DFT results

Crystal, Symmetry, Functional, "ħω_p (intraband, unscreened) [eV]", Minimum unscreened plasma energy over polarizations [eV], Energy of the lowest-lying plasmon [eV], −ε1/ε2 at 633 nm, Solar absorptance of an opaque sample [%], VLT (10 nm film) [%]
tetragonal Ca₂Pt₃GaGe₄, #115, r2SCAN meta-GGA, 5.12, 3.92, 14.26, 0.30, 39, 32